First-principles data

| Crystal | Theory | Remark | Result |
|---|---|---|---|
| Ni(cyclo[C(CHCH3)CHCHCHCH]) adsorbed on Al-terminated NiAl(100) | r2SCAN+rVV10//rev-vdW-DF2 | the same calculation in rev-vdW-DF2 missed its lab check | energy of formation from Ni(s), CH4(g) and H2(g) 5.62 eV |
| C2H5/RuAl(110) with mixed Al/Ru termination | RPBE//rev-vdW-DF2 | the same calculation in rev-vdW-DF2 missed its lab check | formation energy w.r.t. CH4(g) + H2(g) 1.69 eV |